Computed values

compound; system; functional; remark; mixing energy relative to isostructural SnPtS4 and SnPtSe4 sheets [meV/atom]
SnPtSe3S; freestanding sheet; PBE; -; 11.33
ordered SnPtSe2.5S1.5; freestanding sheet; r2SCAN; doubtful: it includes the strain energy of another functional's geometry; 17.73